Within DFT (r2SCAN), orthorhombic W9C [Pmn21] is found to have an atomic volume of 14.9 Å³/atom. Within hybrid DFT (HSE06), monoclinic CuMnO2 [C2/m] is found to have a computed minimum direct band gap of 2.50 eV. Within DFT (r2SCAN), trigonal YMnNi2As2 [P-3m1] is found to have a theoretical density of 7.25 g cm⁻³, an E_coh per atom of 4.52 eV atom⁻¹ and a total density of states (TDOS) at EF of 0.473 per eV per atom. Within DFT (r2SCAN), TaFeB [P-62m] is found to have an atomic volume of 11.0 Å³/atom. Within DFT (r2SCAN), orthorhombic YAl2O3N [Cmcm] is found to have a magnetic moment per atom of 0.00 Bohr magnetons per atom. NbPO5 [C2221] was studied in DD-RSH-CAM with spin-orbit coupling, where its computed bandgap energy equals 5.24 eV. orthorhombic CuRuO5 [P21212] was studied in r2SCAN+rVV10, where its ΔEf equals -0.75 eV atom⁻¹. Ga3TiO6 [C2/m] was studied in r2SCAN+U+rVV10, where its atomic volume equals 12.4 Å³/atom. Within DFT (r2SCAN), orthorhombic Cu2In2O5 [Pna21] is found to have a magnetic moment per atom of 0.00 Bohr magnetons per atom. monoclinic NiCoSnO5 [Cc] was studied in r2SCAN+U+rVV10, where its theoretical density equals 6.32 g cm⁻³ and its energy relative to the most stable decomposition products equals 153 meV per atom. Within DFT (r2SCAN), triclinic K4Ag6BaF24 [P1] is found to have a theoretical density of 3.87 g cm⁻³, an energy relative to the most stable decomposition products of 39 meV per atom and an E_coh per atom of 3.16 eV atom⁻¹. monoclinic Ni2Ga2O5 [P21/m] was studied in r2SCAN+U, where its largest site-resolved magnetic moment equals 1.66 μB, its saturation magnetization equals 0.00 T and its energy advantage of parallel spin alignment over the best alternative arrangement equals -100 meV per magnetic atom.